First-principles data

According to PBE0-D3(BJ)//ωB97X-D3(BJ), gaseous RhCp(OH2) (name: aqua(cyclopentadienyl)rhodium) (remark: the singlet is spin-contaminated, so the true gap is probably about twice this) has an electronic energy of the singlet relative to the triplet of 0.26 eV.
According to r²SCAN-D4//ωB97X-D3(BJ), gaseous ZrHF (name: fluorohydridozirconium) (remark: the singlet is spin-contaminated, so the true gap is probably about twice this) has an electronic energy of the singlet relative to the triplet of 0.15 eV.
According to PBE0-D3(BJ)//ωB97X-D3(BJ), gaseous MoCpCl (name: chloro(cyclopentadienyl)molybdenum) (remark: the singlet is spin-contaminated, so the true gap is probably about twice this) has an electronic energy of the singlet relative to the triplet of 0.25 eV.
According to PBE0-D3(BJ)//ωB97X-D3(BJ), gaseous As(SiH3) (name: (silyl)arsenic) (remark: the singlet is spin-contaminated, so the true gap is probably about twice this) has an electronic energy of the singlet relative to the triplet of 0.33 eV.
At the r²SCAN-D4//ωB97X-D3(BJ) level, gaseous WCpH2⁻ (triplet, anion of: (cyclopentadienyl)dihydridotungsten) (remark: the singlet is spin-contaminated, so the true gap may differ much) shows an electronic energy of the singlet relative to the triplet of 0.18 eV.
According to PBE0-D3(BJ)//ωB97X-D3(BJ), gaseous V(NMe2)4⁻ (triplet, anion of: tetrakis(dimethylamido)vanadium) (remark: the singlet is spin-contaminated, so the true gap is probably about twice this) has an electronic energy of the singlet relative to the triplet of 0.42 eV.
According to ωB97M-V//ωB97X-D3(BJ), gaseous TiHCl2⁻ (triplet, anion of: dichlorohydridotitanium) (remark: the singlet is spin-contaminated, so the true gap is probably about twice this) has an electronic energy of the singlet relative to the triplet of 0.30 eV.
According to r²SCAN-D4//ωB97X-D3(BJ), gaseous SMe⁺ (triplet, cation of: methanethiyl radical) (remark: the singlet is spin-contaminated, so the true gap is probably about twice this) has an electronic energy of the singlet relative to the triplet of 0.35 eV.
According to r²SCAN-D4//ωB97X-D3(BJ), gaseous Mo(NtBu)Cl2 (name: (tert-butylimido)dichloromolybdenum) (remark: the singlet is spin-contaminated, so the true gap is probably about twice this) has an electronic energy of the singlet relative to the triplet of 0.19 eV.
According to PBE0-D3(BJ)//ωB97X-D3(BJ), gaseous MnO2F (name: fluorodioxomanganese) (remark: the singlet is spin-contaminated, so the true gap is probably about twice this; a ground state's spin is unsure) has an electronic energy of the singlet relative to the triplet of 0.35 eV.
According to r²SCAN-D4//ωB97X-D3(BJ), gaseous Ir(O2CH)2⁺ (triplet, cation of: bis(formato)iridium) (remark: the singlet is spin-contaminated, so the true gap is probably about twice this) has an electronic energy of the singlet relative to the triplet of 0.20 eV.
At the PBE0-D3(BJ)//ωB97X-D3(BJ) level, gaseous MoCl3(OEt) (name: trichloro(ethoxo)molybdenum) (remark: the singlet is spin-contaminated, so the true gap is probably about twice this) shows an electronic energy of the singlet relative to the triplet of 0.35 eV.
According to PBE0-D3(BJ)//ωB97X-D3(BJ), gaseous TiCl2(NEtMe)⁻ (triplet, anion of: dichloro(ethylmethylamido)titanium) (remark: the singlet is spin-contaminated, so the true gap may differ much) has an electronic energy of the singlet relative to the triplet of 0.29 eV.
According to r²SCAN-D4//ωB97X-D3(BJ), gaseous ReI4⁺ (triplet, cation of: rhenium tetraiodide) (remark: the singlet is spin-contaminated, so the true gap is probably about twice this) has an electronic energy of the singlet relative to the triplet of 0.27 eV.
According to PBE0-D3(BJ)//ωB97X-D3(BJ), gaseous IrCl4⁻ (triplet, anion of: iridium tetrachloride) (remark: the singlet is spin-contaminated, so the true gap is probably about twice this) has an electronic energy of the singlet relative to the triplet of 0.27 eV.
At the r²SCAN-D4//ωB97X-D3(BJ) level, gaseous Ni(EtCp)2 (name: bis(ethylcyclopentadienyl)nickel) (remark: the singlet is spin-contaminated, so the true gap is probably about twice this) shows an electronic energy of the singlet relative to the triplet of 0.34 eV.
At the PBE0-D3(BJ)//ωB97X-D3(BJ) level, gaseous Cu(OH)(Me-amd)⁺ (triplet, cation of: (N,N'-dimethylacetamidinato)(hydroxo)copper) (remark: the singlet is spin-contaminated, so the true gap is probably about twice this; a ground state's spin is unsure) shows an electronic energy of the singlet relative to the triplet of 0.08 eV.
At the r²SCAN-D4//ωB97X-D3(BJ) level, gaseous NiCp(OH) (name: (cyclopentadienyl)(hydroxo)nickel) (remark: the singlet is spin-contaminated, so the true gap is probably about twice this) shows an electronic energy of the singlet relative to the triplet of 0.38 eV.
At the B2GP-PLYP-D3(BJ)//ωB97X-D3(BJ) level, gaseous Mo(NtBu)Cl⁺ (triplet, cation of: (tert-butylimido)chloromolybdenum) (remark: the singlet is spin-contaminated, so the true gap is probably about twice this; spin-contaminated) shows an electronic energy of the singlet relative to the triplet of 0.05 eV.
According to PBE0-D3(BJ)//ωB97X-D3(BJ), gaseous Ir(EtCp)(CO) (name: carbonyl(ethylcyclopentadienyl)iridium) (remark: the singlet is spin-contaminated, so the true gap may differ much; a ground state's spin is unsure) has an electronic energy of the singlet relative to the triplet of 0.06 eV.
According to ωB97M-V//ωB97X-D3(BJ), gaseous RhCp(NCMe) (name: (acetonitrile)(cyclopentadienyl)rhodium) (remark: the singlet is spin-contaminated, so the true gap is probably about twice this) has an electronic energy of the singlet relative to the triplet of 0.19 eV.
According to r²SCAN-D4//ωB97X-D3(BJ), gaseous ZrH⁻ (triplet, anion of: zirconium monohydride) (remark: the singlet is spin-contaminated, so the true gap is probably about twice this) has an electronic energy of the singlet relative to the triplet of 0.27 eV.
At the ωB97M-V//ωB97X-D3(BJ) level, gaseous V(NEtMe)2⁺ (triplet, cation of: bis(ethylmethylamido)vanadium) (remark: the singlet is spin-contaminated, so the true gap is probably about twice this) shows an electronic energy of the singlet relative to the triplet of 0.44 eV.
At the r²SCAN-D4//ωB97X-D3(BJ) level, gaseous MoF2(OH)⁺ (triplet, cation of: difluoro(hydroxo)molybdenum) (remark: the singlet is spin-contaminated, so the true gap is probably about twice this) shows an electronic energy of the singlet relative to the triplet of 0.26 eV.
At the ωB97M-V//ωB97X-D3(BJ) level, gaseous Sn(vinyl)⁻ (triplet, anion of: vinyltin) (remark: the singlet is spin-contaminated, so the true gap is probably about twice this) shows an electronic energy of the singlet relative to the triplet of 0.17 eV.
According to ωB97M-V//ωB97X-D3(BJ), gaseous VI3 (name: vanadium triiodide) (remark: the singlet is spin-contaminated, so the true gap is probably about twice this) has an electronic energy of the singlet relative to the triplet of 0.46 eV.
According to PBE0-D3(BJ)//ωB97X-D3(BJ), gaseous Mn(CO)4⁻ (triplet, anion of: tetracarbonylmanganese) (remark: the singlet is spin-contaminated, so the true gap is probably about twice this) has an electronic energy of the singlet relative to the triplet of 0.19 eV.
According to r²SCAN-D4//ωB97X-D3(BJ), gaseous Ir(CNMe)⁺ (triplet, cation of: (methyl isocyanide)iridium) (remark: the singlet is spin-contaminated, so the true gap is probably about twice this) has an electronic energy of the singlet relative to the triplet of 0.23 eV.
At the B2GP-PLYP-D3(BJ)//ωB97X-D3(BJ) level, gaseous P(CF3) (name: (trifluoromethyl)phosphorus) (remark: the singlet is spin-contaminated, so the true gap is probably about twice this) shows an electronic energy of the singlet relative to the triplet of 0.37 eV.
At the r²SCAN-D4//ωB97X-D3(BJ) level, gaseous VMe3 (name: trimethylvanadium) (remark: the singlet is spin-contaminated, so the true gap is probably about twice this) shows an electronic energy of the singlet relative to the triplet of 0.34 eV.
At the PBE0-D3(BJ)//ωB97X-D3(BJ) level, gaseous Ni(OAc)⁻ (triplet, anion of: (acetato)nickel) (remark: the singlet is spin-contaminated, so the true gap is probably about twice this; a ground state's spin is unsure) shows an electronic energy of the singlet relative to the triplet of 0.12 eV.
At the ωB97M-V//ωB97X-D3(BJ) level, gaseous WF4(OH)⁻ (triplet, anion of: tetrafluoro(hydroxo)tungsten) (remark: the singlet is spin-contaminated, so the true gap may differ much; a ground state's spin is unsure) shows an electronic energy of the singlet relative to the triplet of 0.17 eV.